First-principles data

Q: What does DFT (PBE) give for Cd$_3$In (I4/mmm) (under 8 GPa)?
A: The atomic volume is 20.7 Å^3/atom.

Q: What does CHGNet 0.3.0 (machine-learned potential) give for TiGeSi (F222)?
A: The atomic volume is 15.2 Å^3/atom.